DFT results

MnO in P42/mmc | DFT-PBE (remark: not the ground state) | crystallographic density Dx 5.083 g/cm3 | average nearest-neighbor distance 1.974 Å | lattice parameter a 3.014 Å | c-axis lattice parameter 5.103 Å | mean distance between the manganese site and the 4 closest atoms 1.974 Å [expt.: MnO (manganosite, cubic, Fm-3m): density 5.364 g/cm³ (specific gravity)]
Fe2CoPd in Pmmm, -0.5% equibiaxial strain in (010) | DFT-PBEsol | atomic volume 12.1 Å^3/atom
CrOsHgZn in P4mm, at 8 GPa | LAK | magnetization M 0.82 Bohr magnetons per atom
Sc5In2N7 in Immm, Immm site ordering, fraction of unlike pairs = 43% | DFT-PBEsol | energy relative to the Immm ordering with 48% unlike pairs 0.434 meV per atom
lonsdaleite (C) in P63/mmc | LCBOP (force field) (remark: without LO-TO splitting) | highest optical phonon frequency at Γ 1304 cm⁻¹ [expt.: C (diamond, Fd-3m): highest zone-centre phonon 1332 cm⁻¹ (single crystal, Raman)]
Si4CGe3 in Amm2 | DFT (LDA) | formation energy 0.26 eV/atom
CoSe2 in Pa-3, cell parameters taken from CoTe2 | hybrid DFT (HSE06) | max. atomic spin moment ms 1.462 Bohr magnetons
HfTa in P4/mmm | DFT-PBE | crystallographic density Dx 14.68 g/cm3 | average nearest-neighbor distance 2.946 Å | lattice parameter a 2.946 Å | c-axis lattice parameter 4.684 Å | mean distance between the hafnium site and the 12 closest atoms 3.072 Å
CaMgTi2O6 in Imm2 | rigid-ion Morse (force field) (remark: without LO-TO splitting) | highest optical phonon frequency at Γ 870 cm⁻¹
NaBaTiBiO6 in F-43m | DFT-PBE | lattice parameter a 8.182 Å | crystallographic density Dx 6.222 g/cm3 | average nearest-neighbor distance 2.176 Å | minimum distance from O to its nearest neighbors 1.980 Å | first-shell O bond distance (max.) 2.111 Å
PbSnSeTe in P4/mmm, +1.2% biaxial strain in the (001) plane | DFT-PBE | lattice parameter a 4.536 Å | c-axis lattice parameter 6.292 Å | crystallographic density Dx 6.831 g/cm3 | average nearest-neighbor distance 3.146 Å | minimum distance from Sn to its nearest neighbors 3.146 Å | first-shell Sn bond distance (max.) 3.207 Å
tetragonal LaOCl in P4/nmm | hybrid DFT (HSE06) | theoretical band gap 5.73 eV
CrMnV2O8 in C2/m | MACE-MPA-0 (machine-learned potential) (remark: without LO-TO splitting) | highest optical phonon frequency at Γ 873 cm⁻¹
CaCN2 in R-3m, [11-20] axis strained uniaxially by +1.2% | DFT-PBE | lowest q = 0 optical phonon frequency ν_opt (minus sign if imaginary) 230.6 cm⁻¹ | direction-averaged optical dielectric constant 3.333 | n_avg (long-wavelength limit, mean over directions) 1.826
ordered AlP0.5As0.5 in R3m, -1.2% equibiaxial strain in (0001) | DFT-PBE | lattice parameter a 3.924 Å | c-axis lattice parameter 19.58 Å | crystallographic density Dx 3.050 g/cm3 | average nearest-neighbor distance 2.400 Å | minimum distance from As to its nearest neighbors 2.435 Å | first-shell As bond distance (max.) 2.475 Å
ordered SnS1.5Se0.5 in Cm, at 3 GPa | HSE06@PBE | theoretical band gap 1.32 eV